With harmonic transition-state theory on rev-vdW-DF2, we obtain for cyclo[C(CHCHO)CHCHCHCH]* → cyclo[C(CHCO)CHCHCHCH]* + H* on Rh(100) (remark: this method missed its lab check on barriers) a log10(k_f/s⁻¹) at 200 °C of 8.3, a log10(k_f/s⁻¹) at 300 °C of 9.2, a log10(k_f/s⁻¹) at 400 °C of 9.8, a log10 of the reverse rate constant in s⁻¹ at 300 °C, per site at unit coverages of 7.4 and a log₁₀ of the surface reaction probability per collision from the gas phase at 300 °C of 0.0. With harmonic transition-state theory on RPBE//rev-vdW-DF2, we obtain for the dissociation of adsorbed N2O into adsorbed NO and N on CH2CHCH2-precovered Ir(111) (2.9 CH2CHCH2 per nm²) (surface cell area 1.03 nm²) (remark: the barrier may be far too high, as the path may not begin at the reactant's lowest pose; the reactant is unbound in this method, so this means little) a log10(k_f/s⁻¹) at 200 °C of 3.7, a log10(k_f/s⁻¹) at 300 °C of 5.3 and a log10(k_f/s⁻¹) at 400 °C of 6.4. With harmonic transition-state theory on RPBE//rev-vdW-DF2, we obtain for the reaction chd* → cyclo[CH2CHCHCHCHCH]* + H* on Mo(110) precovered with 1.1 PhMe per nm² (1.75 nm² cell, chd: 1,3-cyclohexadiene) (remark: may be too fast, as any rise to the separated fragments isn't counted) a log10(k_f/s⁻¹) at 200 °C of 12.8, a log10(k_f/s⁻¹) at 300 °C of 12.9 and a log10(k_f/s⁻¹) at 400 °C of 13.0. With harmonic transition-state theory on RPBE//rev-vdW-DF2, we obtain for the reaction Ru(C2H5)Cp(CO)2* → Ru(C2H5)(CO)2* + (Cp)* on Ru(10-11) (remark: DFT didn't follow the whole path) a log10(k_f/s⁻¹) at 200 °C of 10.4, a log10(k_f/s⁻¹) at 300 °C of 10.9, a log10(k_f/s⁻¹) at 400 °C of 11.2, a log10 of the reverse rate constant in s⁻¹ at 300 °C, per site at unit coverages of -3.0 and a log₁₀ of the surface reaction probability per collision from the gas phase at 300 °C of -2.4.